Simulation summary

Within r²SCAN+rVV10, the (010) surface of Ta5Co (space group Cmmm) (13.3 Å film) is found to have a density of states within about 0.2 eV of the Fermi energy of 0.960 states/eV per atom.

Cu₂YCaGe₂ (space group P3̄m1, trigonal) was studied in WC, where its density of states within about 0.2 eV of the Fermi energy equals 0.511 states/eV per atom.

Within HSE06, In₂Ti (space group Cmmm, orthorhombic) is found to have a density of states within about 0.2 eV of the Fermi energy of 0.365 states/eV per atom.

Within r2SCAN, an Al₃Ag(1 0 0) slab (space group Pmmn, orthorhombic) (5.8 Å thick) is found to have a density of states within about 0.2 eV of the Fermi energy of 0.283 states/eV per atom.